First-principles data

DFT (LDA) predicts that a neutral In interstitial in In6P3As2Sb (space group P-4m2) (24-atom cell, from the pure elements) (remark: doubtful: it includes the strain energy of another functional's geometry) has a formation enthalpy of 1.88 eV.